Simulation summary

compound  space group  system  method  remark  result
monoclinic HfO2  P21/c, #14  pair made of an O-site vacancy and a Nb dopant on a Hf site (V(O)–Nb(Hf)), charge +2, spin 1/2, on the O site with 3 Hf at a mean 2.08 Å, about C1 symmetry, nucleus: O with 1 Nb at 1.97 Å and 2 Hf at 2.12 to 2.17 Å, 1.97 Å from the atom with the most spin  hybrid DFT (HSE06)  -  ¹⁷O principal hyperfine coupling constant (smallest in magnitude) 7.68 MHz; intermediate-magnitude principal value of the ¹⁷O hyperfine tensor 9.38 MHz; ¹⁷O principal hyperfine coupling constant (largest in magnitude) -9.44 MHz; core spin-polarisation contribution to A_iso(¹⁷O) 1.95 MHz
substitutional Co on Ti sites at the (131) twin boundary of C54-TiSi2  -  energetically most stable site, solute density 1 per 0.73 nm², a ≤ b ≤ c axis order  DFT (r2SCAN)  -  closest Co-Si separation at the solute atom 2.35 angstrom; closest Co-Ti separation at the solute atom 3.05 angstrom; QTAIM charge of the Co solute -0.38 e; on-site moment of the Co solute by Hirshfeld population analysis 0.00 Bohr magnetons; Voronoi volume VV of solute Co 12.6 Å^3
InP(110)-supported W_3 cluster (bare support)  -  best structure found, including reacted configurations  r2SCAN+rVV10  may include a change of the surface itself; an atom lies within the surface; the lowest form lies wholly beneath the top layer; it reacts with the surface, and a lower structure may well be missing  minimum W–W distance within the cluster 2.47 angstrom; overall charge state of the cluster from Bader charge analysis 2.49 e; net spin magnetization of the cluster by Hirshfeld partitioning 1.2 Bohr magnetons; binding energy of the cluster to the surface, relative to the free cluster in the same frozen geometry (positive if bound) 12.69 eV
layered hexagonal AlN alloyed with B and Y (4.17% and 4.17% of the cation sublattice, respectively), flat layers imposed  -  σ = 0, single SQS configuration, Al44B2Y2N48  r2SCAN+rVV10  -  average Bader charge of Al 2.52 e; average Bader charge of B 2.21 e; average Bader charge of Y 1.95 e; average Bader charge of N -2.48 e
amorphous In-Ga-Zn-O (In:Ga:Zn = 3:2:1)  -  O atom (bonded to 2 In and 1 Ga at 1.82 to 2.19 Å), quenched, defect-free, sample ID 8  HSE06 on r2SCAN geometries  such values missed their lab check; a learned potential made the glass  ¹⁷O QCC (C_Q) 5.99 MHz
the reaction Al(C2H5)* + H* → Al* + C2H6* on Al-terminated NiAl(100)  -  -  harmonic transition-state theory on optB88-vdW//rev-vdW-DF2  the same calculation in rev-vdW-DF2 missed its lab check on barriers  log10 of the forward rate coefficient in s⁻¹ per surface site at 200 °C, for unit coverages of the reactants -7.2; log10 of the forward rate coefficient in s⁻¹ per surface site at 300 °C, for unit coverages of the reactants -3.7; log10 of the forward rate coefficient in s⁻¹ per surface site at 400 °C, for unit coverages of the reactants -1.2; base-10 logarithm of the per-site reverse rate constant in s⁻¹ at 300 °C and unit coverages -0.5
gaseous Se(NH2)(NEt2)  -  name: amido(diethylamido)selenium  ωB97X-D3(BJ)  -  net atomic charge of selenium in the Hirshfeld scheme 0.15 e; stockholder (Hirshfeld) charge on the amido ligand -0.06 e; Hirshfeld charge on the NEt2 ligand -0.09 e
MgO  -  Hg dopant on a Mg site (Hg(Mg)), charge +1, spin 1/2, about D4h symmetry, nucleus: O with 5 Mg at 2.09 to 2.17 Å and 1 Hg at 2.17 Å, 2.17 Å from the atom with the most spin, mean of 4 alike  PBEsol on HSE06 geometries  -  ¹⁷O A_iso -27.3 MHz; anisotropic part b of the ¹⁷O hyperfine interaction (A∥ = a_iso + 2b) -26.5 MHz; oxygen-17 quadrupole coupling constant (QCC) -5.31 MHz; Voronoi spin population of the atom 0.163 electrons
IrSi  Pnma  added Mg atom, having taken the site of one Ir, which it pushed off  DFT (r2SCAN)  -  partial charge on magnesium from Bader analysis 1.64 e; local magnetic moment on Mg 0 Bohr magnetons; defect relaxation volume 23.1 Å^3; d_min(Mg-Ir) 2.60 angstrom; d_min(Mg-Si) 2.61 angstrom
amorphous oxide of In and Ga in the atomic ratio 1:1  -  Ga atom (bonded to 4 O; 3.31 Å from the defect) at interstitial H (charge -1; as H on metal; nearest metals Ga at 1.8 Å, In at 2.1 Å, In at 2.3 Å, In at 3.0 Å and Ga at 3.3 Å)  HSE06 on r2SCAN geometries  such values missed their lab check; a learned potential made the glass; usually not the lowest form at this charge  ⁷¹Ga QCC (C_Q) 18.6 MHz
hydrogen interstitial (H_i) in a-In-Ga-Zn-O with In:Ga:Zn = 2:1:3  -  EF at CBM, ½H2 as reference state, 162-atom structure no. 1  HISS  a learned potential made the glass; not checked against measurements; includes a lasting rearrangement of the glass  formation energy E_f at the most favorable site for OH with two neighboring trapped electrons at charge -1 -0.08 eV
wurtzite GaN  P63mc  Mn on Ga's site next to P on N's site, charge +1, Cs but nearly C3v symmetry, local vibrational mode: the 3rd highest of 3, in a phonon gap  PBEsol at r2SCAN's lattice  its lab check passed, but had no case like this  harmonic vibrational frequency 412 1/cm